DFT results

1. ZrAg3NaSe4 (P-43m): DFT (r2SCAN) average electron effective mass 0.30 m₀
2. HfTe (P-6m2), (11-20) surface, 7.4 Å film: DFT (PBEsol) surface energy γ 1.2 J/m2
3. HfSn3Se8 (P-1), Sb substituting for Se (site 1 of 4), 1 in 16: rVV10 a-axis lattice constant 4.036 Å, b 6.839 Å, lattice parameter c 12.74 Å, mean distance between the dopant and its 3 nearest neighbours 2.731 Å, volumetric strain based on volume per atom 4.337 %
4. Mn2PbBr6, substitutional I impurity at the Br site (next to 3 Mn) in a sheet, 1 in every 18 substituted: DFT (PBEsol) CBM depth below vacuum 4.3 eV
5. Sc3GeS2 (P-3m1), substitutional Bi impurity at the Ge site, 1 in every 4 substituted: SOGGA near-Fermi-level density of states (DOS, window half-width ≈ 0.4 eV) 0.448 states/eV per atom
6. Se18S8I (P1), small pair separation: LC-ωPBE calculated maximum gap around the Fermi energy 6.358 eV, calculated gap between the highest occupied and lowest unoccupied levels 6.358 eV
7. Y5Te (P4/mmm), substitutional Br impurity at the Te site, 1 in every 4 substituted: hybrid DFT (HSE06) (remark: doubtful: it includes the strain energy of another functional's geometry) ΔE_sub 1.0 eV
8. AlTiLaGe2 (100) surface (I-4m2), 10.2 Å thick film: hybrid DFT (HSE06) calculated VBM–CBM gap 0.0 eV
9. SnBa2Te3 (C2/c): DFT (PBEsol) (remark: doubtful) harmonic mean of the directional hole effective masses 0.969 m₀
10. Ti2FeIr2CuAl2 (P-4m2), Zn substituting for Cu, 1 in 4: DFT (PBEsol) near-Fermi-level density of states (DOS, window half-width ≈ 0.4 eV) 0.557 states/eV per atom
11. Zn3TeSe2 (I2_12_12_1): DFT (r2SCAN) formation energy -0.6 eV/atom
12. Al2Ni2PtRu (P4mm), neutral Pt on the Al site (8-fold site), 24 atoms/cell: HISS near-Fermi-level density of states (DOS, window half-width ≈ 0.4 eV) 0.482 states/eV per atom
13. MnAl (manganese aluminum) (Pm-3m), substitutional Mo impurity at the Mn site, 1 in every 16 substituted: v2-sregTM (remark: doubtful: the run may have ended in a false, metastable or unconverged electronic or spin state) near-Fermi-level density of states (DOS, window half-width ≈ 0.4 eV) 0.763 states/eV per atom, spin polarization around the Fermi energy -32.33 %, total spin magnetic moment of the cell 40.62 Bohr magnetons, largest atomic spin magnetic moment 2.836 Bohr magnetons
14. NbTi4HfN6 (P4/mmm), substitutional Mn impurity at the Ti site (site 2 of 2), 1 in every 16 substituted: DFT (PBEsol) a-axis lattice constant 3.045 Å, lattice parameter c 12.88 Å, mean distance between the dopant and its 6 nearest neighbours 2.193 Å, volumetric strain based on volume per atom 0.166 %
15. Ga3Cd3V (R-3m): PBEsol+DMFT largest long-lived d-shell local moment in the paramagnetic state 0.522 Bohr magnetons, maximum equal-time d-shell moment 2.138 Bohr magnetons, effective mass enhancement 1.299
16. YScIrNi (F-43m), neutral Ir-on-Y antisite, 32-atom cell, from the pure elements: PET-OMat-S (machine-learned potential) formation energy E_f 1.9 eV
17. Sr4N2BrI (R-3m), substitutional C impurity at the N site, 1 in every 8 substituted: HSEsol (remark: doubtful: differences from other cells or methods may come from unequal k-meshes, smearings or other settings) largest atomic spin magnetic moment 0.648 Bohr magnetons
18. Ti2LaBaO5 (P4/mmm), substitutional K impurity at the Ba site, 1 in every 4 substituted: PET-OMAD-S (machine-learned potential) ΔE_sub 1.3 eV
19. SnSTe (110) surface (Imma), 11.1 Å thick film: hybrid DFT (HSE06) CBM depth below vacuum 5.3 eV
20. InTaO4 (Cmmm): DFT (PBEsol) formation energy -2.4 eV/atom
21. SnPd5 (Cmme): PET-OMat-S (machine-learned potential) bulk modulus 152 GPa
22. SnCrO2 (P6_3/mmc), substitutional Bi impurity at the Sn site, 1 in every 8 substituted: hybrid DFT (HSE06) near-Fermi-level density of states (DOS, window half-width ≈ 0.4 eV) 0.097 states/eV per atom, spin polarization around the Fermi energy -1.19 %, total spin magnetic moment of the cell 23.73 Bohr magnetons, largest atomic spin magnetic moment 2.673 Bohr magnetons
23. Co4Rh3 (11-20) surface (R-3m), 5.2 Å thick film: DFT (r2SCAN) average nearest-neighbour interatomic distance 2.433 Å, film thickness t from the outermost nuclear positions 3.921 Å, minimum interatomic distance 2.338 Å
24. NiRhP (P4/nmm), substitutional Au impurity at the Ni site, 1 in every 8 substituted: PET-OMat-S (machine-learned potential) ΔE_sub 2.7 eV
25. ScIn2GaN4 (C2/m): TASK calculated maximum gap around the Fermi energy 1.872 eV, calculated gap between the highest occupied and lowest unoccupied levels 1.872 eV
26. Ta2WMoP4 (P-6m2), Zr substituting for Ta, 1 in 8: hybrid DFT (HSE06) near-Fermi-level density of states (DOS, window half-width ≈ 0.4 eV) 0.338 states/eV per atom
27. Zn4AgLa5 (110) surface (P4/mmm), 7.9 Å thick film: DFT (r2SCAN) (remark: doubtful: the cells may differ in a second way, such as a distortion that only some of them made, so their differences needn't come from the stated change) near-Fermi-level density of states (DOS, window half-width ≈ 0.2 eV) 0.871 states/eV per atom
28. calcite-type FeBO3 (R-3c): DD-RSH-CAM calculated maximum gap around the Fermi energy 4.941 eV, calculated gap between the highest occupied and lowest unoccupied levels 4.941 eV, largest atomic spin magnetic moment 4.434 Bohr magnetons [measured: ordered moment = 4.7 μB (for Fe, 77 K)]
29. hexagonal Mn3Ge (P63/mmc): DFT (PBEsol) near-Fermi-level density of states (DOS, window half-width ≈ 0.4 eV) 1.235 states/eV per atom, spin polarization around the Fermi energy 39.30 %, largest atomic spin magnetic moment 1.435 Bohr magnetons [measured: ordered moment = 2 μB (hexagonal, for Mn, neutron diffraction)]
30. Sn4AuNi (101) surface (P4/mmm), 14.9 Å thick film: hybrid DFT (HSE06) (remark: doubtful) near-Fermi-level density of states (DOS, window half-width ≈ 0.2 eV) 0.391 states/eV per atom
31. Nb2TaSi6 (C222): DFT (r2SCAN) formation energy -0.5 eV/atom
32. InCu2Sc2 (100) surface (P4/mbm), 10.7 Å thick film: DFT (LDA) (remark: doubtful: it includes the strain energy of another functional's geometry) surface energy γ 1.7 J/m2